Relaxed structures from a DFT study of the asymmetric 35.4° grain boundary (1 -4 1)/(-11 -4 5) (Σ27) in L12 Al3Li

They can include metastable forms and reference structures, such as a clean host or a free molecule. Learned potentials proposed many of the starting structures, and made any amorphous part.

A form of the boundary (285 Al and 95 Li atoms), relaxed in r2SCAN:
380
Lattice="13.2696 0 0.0092 -6.0317 15.3541 0.0003 0.0044 -4.5985 30.8048" pbc="T T T"
Al 7.841 2.557 0.01
Al 9.046 5.127 0.011
Al -3.016 7.677 0
Li -0.612 1.857 0.484
Al 0.598 4.413 0.469
Li 1.801 6.971 0.464
Al 3.01 9.522 0.484
Li 4.22 12.09 0.489
Al 5.426 14.651 0.484
Al 4.223 1.136 0.907
Al 5.43 3.697 0.922
Al 6.634 6.255 0.932
Al 7.837 8.809 0.935
Al -4.214 11.37 0.922
Al -3.012 13.933 0.918
Li 9.045 0.428 1.448
Al 10.25 2.983 1.44
Li -1.811 5.546 1.438
Al -0.599 8.116 1.442
Li 0.605 10.662 1.428
Al 1.804 13.212 1.445
Al 0.602 -0.278 1.869
Al 1.803 2.284 1.862
Al 3.014 4.851 1.855
Al 4.212 7.397 1.886
Al 5.419 9.952 1.892
Al 6.628 12.523 1.88
Al 6.642 1.534 2.326
Li 7.863 4.122 2.323
Li -3.009 9.218 2.323
Al -1.784 11.795 2.306
Li -0.597 14.345 2.34
Al 9.047 6.674 2.363
Al 0.601 5.991 2.841
Al 1.814 8.535 2.849
Al 11.45 0.857 2.851
Al -0.614 3.42 2.856
Al 3.014 11.091 2.853
Al 4.209 13.67 2.857
Li 4.213 2.698 3.231
Li -4.248 12.958 3.228
Al 3.021 0.161 3.291
Al 5.411 5.271 3.282
Li 6.626 7.819 3.288
Al 7.819 10.369 3.278
Al 7.82 -0.564 3.798
Al 9.043 1.984 3.839
Al 10.224 4.539 3.812
Al -1.824 7.114 3.797
Al -0.604 9.676 3.819
Al 0.584 12.194 3.817
Li 0.63 1.275 4.193
Al 1.857 3.87 4.183
Li 5.434 11.561 4.205
Li 3.002 6.419 4.255
Al 4.254 8.944 4.293
Al 6.613 14.112 4.277
Al 6.644 3.131 4.529
Al -3.024 10.813 4.52
Al 5.402 0.581 4.644
Al -1.845 13.341 4.612
Al 7.808 5.663 4.674
Al 9.032 8.26 4.67
Al 11.436 2.392 5.203
Li -0.623 5.041 5.177
Li 1.822 10.039 5.209
Al 3.011 12.702 5.22
Li 10.215 -0.086 5.29
Al 0.584 7.547 5.272
Al 4.209 4.252 5.567
Al 5.449 6.808 5.648
Al 7.799 12 5.556
Al -4.198 14.511 5.581
Al 3.111 1.722 5.713
Al 6.732 9.383 5.697
Al 10.101 6.143 6.131
Li 0.416 13.804 6.071
Al 7.662 0.938 6.199
Li -1.901 8.638 6.174
Al 0.63 2.901 6.326
Al -0.919 11.283 6.374
Li 8.881 3.526 6.472
Al 4.345 10.606 6.451
Al 1.782 5.44 6.631
Al -0.38 0.291 6.667
Al 3.058 7.899 6.663
Al 5.379 13.257 6.715
Al -3.634 10.712 7.044
Al 6.16 3.12 7.079
Al 1.564 11.69 7.341
Al -2.262 13.679 7.282
Al 5.095 0.622 7.447
Al -1.837 3.891 7.445
Al 7.307 5.952 7.402
Al 8.672 8.271 7.466
Al -0.661 6.48 7.717
Al 0.484 9.057 7.652
Al 2.808 14.142 7.674
Li 4.483 5.502 7.954
Li 6.513 11.151 7.979
Al -4.878 13.168 7.957
Li 2.265 0.631 8.187
Li 10.609 0.961 8.159
Li 5.818 8.346 8.241
Al 2.522 3.435 8.27
Al 2.989 9.833 8.511
Al -0.025 2.282 8.705
Li 9.827 5.804 8.776
Li 0.054 13.462 8.821
Li 7.52 1.14 9.065
Li -2.187 8.839 9.126
Al -2.289 11.745 9.102
Al 7.376 4.04 9.206
Al 4.86 2.652 9.301
Al 1.385 5.791 9.413
Al 8.628 10.326 9.433
Al -0.121 -0.261 9.468
Al 4.857 13.597 9.47
Li 3.538 7.459 9.594
Al 9.784 3.085 9.817
Al 0.142 10.738 9.824
Al 2.425 12.281 9.807
Al -1.116 4.652 9.88
Al 8.376 7.752 10.18
Li 2.452 -1.345 10.321
Al 4.923 0.14 10.265
Al 6.06 6.276 10.287
Al 7.233 12.476 10.472
Al 3.64 4.807 10.594
Li 4.83 10.976 10.602
Li 0.079 8.036 10.705
Al 1.217 3.379 10.795
Al 9.668 0.444 10.896
Al -1.249 1.91 10.981
Al 2.437 9.597 11.033
Al 7.282 -0.932 11.165
Al -2.434 6.661 11.208
Al -1.153 12.892 11.317
Li 8.454 5.183 11.377
Al 6.036 3.729 11.531
Al -3.545 11.475 11.569
Li 3.614 2.217 11.694
Al 7.214 9.888 11.666
Al 1.185 0.764 11.759
Al 4.861 8.42 11.811
Li 12.032 -0.708 11.951
Al 2.387 6.967 11.957
Al 0.034 5.537 12.149
Al 3.648 13.215 12.075
Al 10.828 4.052 12.268
Al -1.151 10.255 12.332
Li 1.226 11.77 12.265
Al 8.44 2.559 12.353
Li -3.602 8.835 12.508
Al 6.052 1.134 12.576
Al 3.614 -0.345 12.706
Al 7.245 7.297 12.705
Al 1.195 -1.827 12.862
Li 4.841 5.854 12.901
Al 6.038 12.056 13.025
Al 2.427 4.396 13.084
Al 3.652 10.601 13.215
Li -0.015 2.921 13.259
Al 10.822 1.424 13.386
Al 1.192 9.111 13.394
Li 8.464 -0.023 13.526
Al -1.202 7.689 13.452
Al 6.054 -1.465 13.664
Al 9.673 6.196 13.669
Al 7.271 4.712 13.85
Li -2.389 12.43 13.851
Al 4.838 3.242 14.014
Al -4.828 10.941 13.983
Al 2.409 1.772 14.155
Li 6.052 9.446 14.173
Al 0 0.308 14.286
Al 3.638 7.992 14.305
Al 10.871 -1.16 14.463
Li 1.209 6.533 14.465
Al -1.211 5.069 14.618
Al 2.424 12.727 14.613
Al 0.005 11.265 14.744
Li 9.66 3.573 14.792
Al 7.268 2.109 14.916
Al -2.393 9.807 14.89
Li 4.838 0.634 15.08
Al 8.473 8.326 15.063
Al 2.415 -0.829 15.246
Al 6.057 6.84 15.233
Li 0.013 -2.295 15.403
Al 3.632 5.382 15.403
Al 1.206 3.924 15.573
Al 4.848 11.593 15.56
Al -1.209 2.439 15.743
Li 2.425 10.131 15.726
Al 9.657 0.957 15.916
Al -0.004 8.656 15.89
Li -2.397 7.192 16.015
Al 7.259 -0.5 16.062
Al 4.839 -1.963 16.193
Al 8.474 5.695 16.188
Li 6.054 4.232 16.341
Al -3.607 11.925 16.343
Al 3.626 2.773 16.501
Al 7.264 10.457 16.52
Li 1.212 1.318 16.633
Al 4.854 8.993 16.651
Al 12.092 -0.176 16.824
Al 2.426 7.522 16.792
Li 9.652 -1.665 16.955
Al -0.007 6.053 16.956
Al -2.41 4.568 17.137
Al 1.21 12.23 17.142
Li -1.2 10.787 17.28
Al 6.072 1.654 17.412
Al 8.465 3.076 17.355
Al -3.558 9.341 17.42
Li 7.279 7.844 17.548
Al 3.612 0.163 17.591
Al 4.836 6.368 17.723
Al 1.226 -1.291 17.782
Li 2.422 4.911 17.905
Al 6.069 12.592 17.945
Al 0.019 3.468 18.101
Al 3.65 11.11 18.1
Al 1.211 9.63 18.23
Li 10.866 1.929 18.298
Li 6.038 -1.006 18.542
Al 8.414 0.51 18.474
Al -3.564 6.713 18.538
Al -1.177 8.206 18.454
Al 3.615 -2.45 18.731
Al 7.23 5.228 18.657
Al 4.877 3.797 18.849
Li -4.769 11.472 18.855
Al 2.402 2.345 18.996
Al 6.079 10.001 19.047
Al 0.05 0.877 19.14
Li 3.65 8.548 19.112
Al 10.809 -0.71 19.237
Al 1.228 7.036 19.275
Li -1.19 5.582 19.429
Al 8.417 -2.128 19.489
Al 9.698 4.103 19.598
Al -0.019 11.697 19.642
Al 4.826 1.168 19.773
Al 8.513 8.854 19.825
Al -2.405 10.321 19.91
Al 6.047 7.386 20.012
Li 7.185 2.728 20.101
Li 2.434 -0.212 20.204
Al 3.624 5.958 20.212
Al 0.031 -1.711 20.334
Al 1.203 4.488 20.519
Al 2.341 10.624 20.541
Li 4.812 12.11 20.485
Al -1.113 3.012 20.627
Al 8.379 6.112 20.926
Al 4.839 -1.517 20.999
Al 7.122 0.026 20.982
Al -2.521 7.68 20.989
Li 3.726 3.305 21.212
Al 2.406 -2.832 21.336
Al 7.384 11.025 21.338
Al -1.365 0.439 21.373
Al 5.878 4.974 21.394
Al 2.404 8.113 21.505
Al -0.112 6.724 21.6
Al 9.553 -0.98 21.704
Li 9.45 1.926 21.68
Li -0.256 9.624 21.741
Li 7.209 -2.697 21.985
Li -2.563 4.96 22.03
Al 7.289 8.482 22.101
Al 4.274 0.932 22.295
Al 4.741 7.33 22.537
Li 1.446 2.418 22.565
Li -3.345 9.804 22.648
Li 4.998 10.134 22.619
Al 12.142 -2.404 22.849
Li 0.75 -0.387 22.827
Li 2.781 5.263 22.852
Al 4.456 -3.377 23.132
Al 7.925 4.285 23.089
Al 6.78 1.708 23.154
Al -1.408 2.494 23.34
Al -0.044 4.813 23.404
Al 9.1 6.874 23.361
Al 2.169 10.143 23.359
Al 9.525 -2.915 23.525
Al 5.7 -0.926 23.465
Al 1.104 7.645 23.727
Al 10.897 0.053 23.762
Al 1.885 -2.492 24.091
Al 4.205 2.865 24.143
Al 7.643 10.474 24.139
Al 5.482 5.325 24.176
Li -1.617 7.238 24.334
Al 8.183 -0.518 24.432
Al 2.919 0.158 24.355
Al 6.633 7.864 24.48
Li 9.165 2.127 24.632
Al -0.399 9.827 24.607
Li 6.847 -3.04 24.735
Al -2.838 4.622 24.675
Al 0.531 1.382 25.109
Al 4.153 9.042 25.093
Al 11.462 -3.746 25.225
Al 1.814 3.956 25.158
Al 3.054 6.513 25.239
Al -0.535 -1.236 25.25
Al 6.679 3.218 25.534
Li -2.952 10.85 25.516
Al 4.253 -1.937 25.586
Li 5.442 0.726 25.597
Li 7.887 5.723 25.629
Al -4.172 8.373 25.603
Al -1.768 2.505 26.136
Al -0.544 5.101 26.132
Al 9.108 -2.576 26.194
Al 1.862 10.184 26.162
Al 10.288 -0.049 26.286
Al 0.62 7.634 26.277
Al 0.651 -3.347 26.529
Al 3.01 1.821 26.513
Li 1.83 -0.796 26.601
Li 4.262 4.346 26.551
Al 5.407 6.894 26.623
Li 6.634 9.49 26.613
Al 5.475 -4.025 27.008
Al 6.68 -1.429 26.99
Al 7.868 1.089 26.987
Al 9.088 3.651 27.009
Al -2.96 6.226 26.994
Al -1.779 8.781 26.967
Al -0.555 0.395 27.528
Li 0.638 2.946 27.518
Al 1.852 5.493 27.524
Al 4.243 10.604 27.515
Li 11.511 -2.193 27.578
Li 3.051 8.067 27.575
Al 3.055 -2.905 27.949
Al 4.25 -0.326 27.953
Al 5.45 2.23 27.957
Al 6.662 4.773 27.965
Al 7.878 7.345 27.95
Al -4.187 9.908 27.955
Al -1.783 4.091 28.443
Li 7.861 -3.581 28.466
Al 9.048 -1.031 28.5
Li 10.273 1.546 28.484
Li -0.599 6.642 28.484
Al 0.622 9.231 28.48
Al 12.694 -4.312 28.937
Al 0.636 -1.759 28.926
Al 1.845 0.813 28.914
Al 3.052 3.367 28.92
Al 5.461 8.481 28.945
Al 4.249 5.914 28.951
Al 5.46 -2.448 29.361
Li 6.659 0.103 29.379
Al 7.863 2.648 29.364
Li 9.075 5.219 29.368
Al -2.986 7.781 29.367
Li -1.781 10.336 29.358
Al 10.276 -3.168 29.888
Al 11.478 -0.606 29.884
Al -0.573 1.955 29.872
Al 0.63 4.51 29.874
Al 1.833 7.068 29.884
Al 3.04 9.629 29.899
Al 1.838 -3.886 30.322
Li 3.043 -1.326 30.318
Al 4.254 1.242 30.322
Li 5.462 3.793 30.342
Al 6.666 6.351 30.338
Li 7.876 8.907 30.323
Al 6.639 -4.598 30.805
Al -1.782 5.638 30.795
Al -0.578 8.208 30.796

A form of the boundary (285 Al and 95 Li atoms), relaxed in r2SCAN:
380
Lattice="13.2696 0 0.0023 -6.0317 15.3541 -0.0037 0.0226 -4.545 30.8112" pbc="T T T"
Al 6.635 0 0
Al 7.839 2.556 0.005
Al 9.048 5.127 0.012
Al -3.016 7.677 0
Al -0.595 12.793 -0.005
Li -0.61 1.855 0.476
Al 0.6 4.411 0.454
Li 1.801 6.972 0.457
Al 3.014 9.521 0.487
Li 4.218 12.085 0.491
Al 5.424 14.649 0.488
Al 4.222 1.136 0.905
Al 5.426 3.701 0.927
Al 6.634 6.258 0.938
Al 7.837 8.813 0.949
Al -4.22 11.371 0.932
Al -3.012 13.933 0.922
Li 9.046 0.43 1.446
Al 10.254 2.986 1.428
Li -1.811 5.543 1.425
Al -0.598 8.113 1.43
Li 0.606 10.656 1.421
Al 1.805 13.208 1.447
Al 0.602 -0.277 1.876
Al 1.8 2.284 1.86
Al 3.01 4.855 1.859
Al 4.211 7.399 1.887
Al 5.416 9.952 1.914
Al 6.624 12.521 1.895
Al 6.638 1.536 2.32
Li 7.861 4.124 2.318
Li -3.015 9.224 2.328
Al -1.787 11.793 2.309
Li -0.601 14.345 2.338
Al 9.044 6.675 2.36
Al -0.614 3.413 2.842
Al 0.598 5.986 2.823
Al 11.447 0.855 2.852
Al 1.816 8.53 2.855
Al 3.012 11.088 2.861
Al 4.208 13.663 2.863
Li 4.207 2.699 3.231
Li -4.248 12.957 3.233
Al 3.017 0.161 3.291
Al 5.407 5.277 3.279
Li 6.626 7.829 3.306
Al 7.818 10.374 3.3
Al 9.038 1.993 3.822
Al 10.217 4.545 3.801
Al -1.833 7.11 3.772
Al -0.61 9.672 3.788
Al 0.574 12.189 3.81
Al 1.782 14.791 3.789
Li 0.636 1.273 4.2
Al 1.853 3.874 4.186
Li 5.425 11.555 4.25
Li 3.009 6.434 4.265
Al 4.27 8.953 4.338
Al 6.614 14.111 4.288
Al 6.64 3.135 4.521
Al -3.025 10.817 4.537
Al 5.401 0.584 4.638
Al -1.845 13.345 4.601
Al 7.807 5.66 4.664
Al 9.031 8.262 4.682
Li -0.644 5.02 5.14
Al 11.431 2.392 5.195
Al 0.568 7.534 5.229
Li 1.785 10.022 5.222
Al 2.988 12.692 5.227
Li 10.184 -0.065 5.269
Al 4.221 4.262 5.564
Al 7.835 12.008 5.586
Al -4.2 14.514 5.604
Al 3.12 1.731 5.726
Al 5.463 6.829 5.661
Al 6.769 9.43 5.787
Al 10.117 6.142 6.132
Li -1.883 8.632 6.127
Li 0.423 13.814 6.061
Al 7.665 0.954 6.188
Al 0.626 2.9 6.334
Al -0.926 11.291 6.388
Li 8.889 3.525 6.455
Al 4.275 10.585 6.529
Al 1.757 5.418 6.566
Al -0.384 0.316 6.658
Al 5.303 13.332 6.684
Al 3.055 7.839 6.756
Al 6.174 3.145 7.076
Al -3.595 10.654 7.063
Al 1.549 11.7 7.339
Al -2.208 13.726 7.259
Al 5.14 0.642 7.437
Al 7.321 5.945 7.377
Al -1.837 3.868 7.453
Al 8.736 8.217 7.48
Al -0.723 6.466 7.61
Al 0.429 9.005 7.641
Al 2.773 14.159 7.685
Li 4.479 5.534 7.96
Al 6.422 11.334 7.983
Al -4.771 13.155 7.983
Li 10.606 0.961 8.147
Li 2.329 0.681 8.25
Al 2.515 3.491 8.295
Li 5.944 8.469 8.359
Al 2.861 9.78 8.55
Al -0.004 2.298 8.724
Li 9.804 5.796 8.789
Li 0.056 13.464 8.823
Li 7.521 1.166 9.076
Al -2.324 11.798 9.081
Al 7.383 4.055 9.208
Li -2.222 8.912 9.153
Al 4.854 2.662 9.281
Li 1.432 5.986 9.326
Al -0.108 -0.268 9.437
Li 8.518 10.344 9.36
Al 4.84 13.611 9.466
Al 3.695 7.496 9.707
Al 9.814 3.105 9.803
Al 0.135 10.745 9.803
Al 2.427 12.274 9.809
Al -1.091 4.732 9.865
Al 8.382 7.775 10.215
Al 4.926 0.156 10.256
Al 6.099 6.298 10.305
Li 2.448 -1.33 10.352
Li 4.871 10.951 10.536
Al 7.225 12.483 10.47
Al 3.623 4.837 10.58
Al 1.204 3.462 10.789
Li 0.037 8.102 10.812
Al 9.677 0.456 10.895
Al -1.244 1.919 10.982
Al 2.431 9.619 11.076
Al 7.284 -0.927 11.158
Al -2.454 6.69 11.227
Al -1.157 12.908 11.307
Li 8.462 5.19 11.383
Al 6.018 3.75 11.513
Al -3.574 11.464 11.508
Al 1.184 0.797 11.735
Li 3.606 2.234 11.677
Al 7.269 9.906 11.667
Li 12.046 -0.704 11.939
Al 4.905 8.479 11.9
Al 2.396 6.993 12.017
Al 3.658 13.218 12.068
Al 0.039 5.575 12.151
Al 8.45 2.574 12.339
Al 10.835 4.073 12.262
Al -1.163 10.284 12.333
Li 1.215 11.799 12.278
Li -3.592 8.857 12.528
Al 6.055 1.157 12.562
Al 3.622 -0.322 12.698
Al 7.269 7.311 12.731
Al 1.207 -1.808 12.864
Li 4.846 5.87 12.908
Al 6.04 12.069 13.024
Al 2.43 4.407 13.087
Li -0.006 2.943 13.25
Al 3.655 10.626 13.237
Al 10.822 1.44 13.382
Al 1.188 9.148 13.421
Li 8.468 -0.008 13.512
Al -1.208 7.713 13.473
Al 6.056 -1.443 13.657
Al 9.677 6.209 13.681
Al 7.268 4.729 13.847
Li -2.391 12.441 13.823
Al 4.838 3.258 14.002
Al -4.821 10.959 13.986
Al 2.409 1.783 14.145
Li 6.069 9.481 14.193
Al -0.002 0.325 14.275
Al 3.635 8.023 14.324
Al 10.875 -1.143 14.464
Li 1.207 6.552 14.496
Al -1.202 5.091 14.613
Al 2.428 12.753 14.628
Li 9.66 3.592 14.786
Al 0.002 11.296 14.762
Al 7.272 2.121 14.899
Al -2.386 9.832 14.902
Li 4.84 0.65 15.075
Al 8.476 8.346 15.081
Al 2.413 -0.816 15.237
Al 6.058 6.863 15.233
Al 3.633 5.402 15.405
Li -6.018 13.079 15.402
Al 1.208 3.94 15.577
Al 4.853 11.62 15.573
Al -1.21 2.458 15.73
Li 2.426 10.153 15.736
Al 9.652 0.972 15.909
Al -0.006 8.683 15.911
Al 7.264 -0.492 16.048
Li -2.394 7.212 16.024
Al 4.837 -1.949 16.183
Al 8.468 5.713 16.198
Li 6.058 4.252 16.315
Al -3.609 11.947 16.347
Al 3.63 2.781 16.486
Al 7.268 10.478 16.535
Li 1.196 1.323 16.617
Al 4.857 9.021 16.665
Al 12.087 -0.155 16.825
Al 2.428 7.546 16.809
Li 9.656 -1.637 16.987
Al -0.002 6.075 16.964
Al -2.411 4.595 17.13
Al 1.21 12.247 17.153
Al 8.474 3.091 17.337
Li -1.203 10.812 17.299
Al 6.077 1.656 17.389
Al -3.556 9.364 17.429
Al 3.611 0.178 17.574
Li 7.272 7.861 17.561
Al 4.836 6.396 17.723
Al 1.226 -1.266 17.786
Li 2.419 4.933 17.903
Al 6.058 12.612 17.947
Al -0.003 3.492 18.08
Al 3.644 11.126 18.112
Al 1.21 9.647 18.248
Li 10.857 1.947 18.282
Li 6.051 -0.995 18.532
Al 8.428 0.519 18.478
Al -3.569 6.73 18.549
Al -1.185 8.23 18.471
Al 3.608 -2.414 18.742
Al 7.226 5.229 18.659
Al 4.87 3.811 18.794
Al 2.361 2.325 18.91
Li -4.78 11.507 18.871
Al -0.003 0.897 19.144
Li 3.66 8.57 19.133
Al 6.081 10.007 19.076
Al 10.84 -0.661 19.302
Al 1.248 7.054 19.298
Li -1.196 5.614 19.427
Al 8.423 -2.104 19.503
Al 9.719 4.114 19.583
Al 4.835 1.185 19.734
Al -0.018 11.731 19.652
Al 8.51 8.885 19.829
Al -2.411 10.347 19.916
Li 7.229 2.702 19.999
Al 6.062 7.342 20.021
Al 3.642 5.967 20.231
Al 0.04 -1.679 20.34
Li 2.394 -0.147 20.275
Al 1.166 4.506 20.506
Li 4.818 12.133 20.458
Al -1.116 3.029 20.596
Al 2.34 10.648 20.555
Al 8.357 6.072 20.946
Al 4.839 -1.47 21.001
Al 7.13 0.059 21.008
Al -2.549 7.698 21.007
Al 3.571 3.307 21.103
Al 2.425 -2.807 21.345
Al 7.373 11.072 21.373
Li -1.253 0.46 21.451
Li 5.834 4.818 21.484
Al 2.412 8.141 21.529
Al -0.118 6.749 21.603
Al 9.589 -0.994 21.729
Li 9.488 1.892 21.657
Li -0.255 9.638 21.734
Li 7.21 -2.66 21.988
Li -2.538 5.007 22.021
Al 7.27 8.506 22.087
Al 4.405 1.024 22.26
Li 1.322 2.335 22.452
Al 4.75 7.313 22.516
Li 4.937 10.123 22.561
Li -3.34 9.843 22.664
Al 12.037 -2.351 22.828
Al 0.844 -0.53 22.828
Li 2.787 5.269 22.85
Al 4.493 -3.355 23.125
Al 6.837 1.799 23.169
Al 7.989 4.337 23.201
Al -1.47 2.587 23.33
Al -0.056 4.859 23.433
Al 9.103 6.936 23.358
Al 2.125 10.162 23.373
Al 5.717 -0.897 23.471
Al 9.474 -2.922 23.551
Al 10.861 0.15 23.747
Al 1.092 7.659 23.734
Al 1.963 -2.528 24.126
Al 4.211 2.964 24.055
Al 5.509 5.385 24.245
Al 7.65 10.488 24.152
Al 2.991 0.219 24.282
Al 8.191 -0.488 24.422
Li -1.623 7.279 24.355
Al 6.64 7.904 24.476
Al -0.399 9.849 24.623
Li 6.843 -3.01 24.75
Li 9.149 2.172 24.683
Al -2.852 4.662 24.679
Al 0.496 1.373 25.023
Al 1.802 3.974 25.15
Al 4.146 9.073 25.084
Al 11.465 -3.71 25.207
Al -0.569 -1.204 25.224
Al 3.044 6.542 25.247
Li -2.919 10.869 25.542
Al 4.277 -1.888 25.584
Li 5.481 0.782 25.589
Al 6.697 3.27 25.581
Al -4.165 8.412 25.616
Li 7.909 5.783 25.67
Al -1.765 2.542 26.129
Al -0.541 5.144 26.147
Al 9.11 -2.542 26.209
Al 1.865 10.22 26.173
Al 10.291 -0.013 26.274
Al 0.626 7.669 26.289
Al 0.652 -3.307 26.522
Al 2.996 1.851 26.472
Li 4.257 4.37 26.546
Li 1.84 -0.751 26.56
Al 5.413 6.929 26.625
Li 6.63 9.531 26.61
Al 5.483 -3.987 27.021
Al 6.692 -1.385 27.001
Al 7.875 1.132 27.023
Al 9.099 3.693 27.039
Al -2.951 6.259 27.01
Al -1.773 8.811 26.988
Al -0.552 0.43 27.511
Li 0.64 2.975 27.504
Al 1.859 5.527 27.531
Al 4.249 10.643 27.52
Li 11.514 -2.154 27.578
Li 3.059 8.105 27.58
Al 3.057 -2.859 27.947
Al 4.254 -0.284 27.949
Al 5.45 2.274 27.956
Al 6.667 4.818 27.987
Al 7.88 7.391 27.968
Al -4.181 9.949 27.958
Al -1.778 4.129 28.45
Li 7.866 -3.542 28.473
Al 9.052 -0.989 28.501
Li 10.281 1.58 28.482
Li -0.595 6.68 28.492
Al 0.628 9.268 28.49
Al 0.642 -1.717 28.915
Al 1.85 0.852 28.897
Al 3.055 3.405 28.923
Al 6.664 11.081 28.934
Al 4.256 5.949 28.951
Al 5.465 8.52 28.95
Al 5.461 -2.404 29.364
Li 6.659 0.148 29.39
Al 7.864 2.691 29.381
Li 9.077 5.261 29.386
Al -2.988 7.818 29.382
Li -1.78 10.373 29.365
Al 10.278 -3.129 29.889
Al 11.486 -0.568 29.878
Al -0.571 1.991 29.862
Al 0.631 4.545 29.872
Al 1.84 7.103 29.883
Al 3.043 9.667 29.905
Al 1.842 -3.845 30.322
Li 3.047 -1.282 30.319
Al 4.252 1.283 30.324
Li 7.876 8.949 30.334
Li 5.465 3.832 30.354
Al 6.665 6.393 30.357
Al -1.782 5.677 30.798
